Simulation summary

Compound, Space group, Case, Theory, Remark, ω_max(Γ) [1/cm]
tetragonal Ag2HgGeSe4, I-4, -, MACE-MPA-0 (machine-learned potential), without LO-TO splitting, 221
orthorhombic K2TlCl3, Immm, -, r²SCAN, without LO-TO splitting, 145
cubic Ba2TiSnO6, Fm-3m, -, PET-MAD-S 1.6+D3(BJ) (machine-learned potential), without LO-TO splitting, 760
BaSeS, Cmcm, -, LDA, without LO-TO splitting, 355
tetragonal KrCl2, P4_2/mnm, -, r²SCAN+rVV10, without LO-TO splitting, 532
Rb2RuClBr5, I4mm, -, r²SCAN, without LO-TO splitting, 310
MoPt2, Immm, -3% uniaxial strain along [010], PET-OMAD-S (machine-learned potential), without LO-TO splitting, 197
Pt3B, P6322, -, PET-OMAD-S (machine-learned potential), without LO-TO splitting, 593
rhombohedral As4Se3, R-3m, +1.5% uniaxial strain along [1-100], r²SCAN+D3(BJ), without LO-TO splitting, 283
cubic Cu7Al, Fm-3m, -, PET-OMat-S (machine-learned potential), without LO-TO splitting, 297
orthorhombic Ta2Pd, Fmmm, -, PET-MAD-S 1.6 (machine-learned potential), without LO-TO splitting, 180
cubic HfRuIrAl, F-43m, -, PBEsol, without LO-TO splitting, 287